At the HSE level, zinc tetracyanidoborate (ZnB2C8N8) (space group P-3m1) shows a computed Eg^dir of 7.50 eV.

According to HSE, disodium tellurate (Na2TeO4) (space group Pbcn) has a computed Eg^dir of 3.89 eV and a computed band gap including spin-orbit coupling of 3.90 eV.

According to HSE, Al1 Cu1 P2 S6 (space group C2) has a computed Eg^dir of 2.79 eV.

According to HSE, Cd2 Hg1 Mg1 S4 (space group I-42m) has a computed Eg^dir of 2.21 eV and a computed band gap including spin-orbit coupling of 2.20 eV.

According to HSE, Bi2 Br1 Te1 (space group R-3m) has a computed Eg^dir of 0.07 eV and a computed band gap including spin-orbit coupling of 0.00 eV.

According to HSE, MgCrO4 (space group I41/a) has a computed Eg^dir of 2.83 eV.

Measurements on ZnTe (F-43m) find a band gap of 2.26 eV (cubic, 300 K). According to r²SCAN, ZnTe (space group F-43m) has a computed Eg^dir of 1.77 eV.

Measurements on OsS2 (pyrite, Pa-3) find an optical gap of 2.0 eV (polycrystal). According to HSE, osmium(IV) sulfide (OsS2) (space group Pnnm) has a computed Eg^dir of 1.13 eV and a computed band gap including spin-orbit coupling of 0.65 eV.

At the HSE level, Ga1 Lu1 O4 Zn1 (space group C2/m) shows a computed Eg^dir of 4.14 eV.

At the HSE level, Bi2TeO6 (space group Cmce) shows a computed Eg^dir of 2.90 eV and a computed band gap including spin-orbit coupling of 2.85 eV.

When BaTiO3 (P63/mmc) is measured, the density is 5.806 g/cm³ (hexagonal). When BaTiO3 (tetragonal, P4mm) is measured, the smallest direct gap is 3.13 eV (single crystal, 298 K, from k^2 extrapolation, optical absorption edge). According to HSE, hexagonal BaTiO3 (space group P63/mmc) has a computed Eg^dir of 3.36 eV, a density of 5.92 g cm⁻³ and an energy relative to competing phases of 5 meV atom⁻¹.

According to r2SCAN+rVV10, Ca2Cl3F (space group C2/c) has a computed Eg^dir of 5.72 eV.

At the HSE level, In1 Nb1 O3 (space group C2/m) shows a computed Eg^dir of 2.54 eV, a computed band gap including spin-orbit coupling of 2.46 eV, a density of 4.90 g cm⁻³ and an energy relative to competing phases of 73 meV atom⁻¹.

According to HSE, S4 Sn1 Zn2 (space group I-42m) has a computed Eg^dir of 2.82 eV and a computed band gap including spin-orbit coupling of 2.81 eV.

According to HSE, Ag2 In2 S5 Zn1 (space group C2221) has a computed Eg^dir of 1.73 eV.

According to r²SCAN, Ag2 Be1 Ge1 S4 (space group I-4) has a computed Eg^dir of 1.96 eV.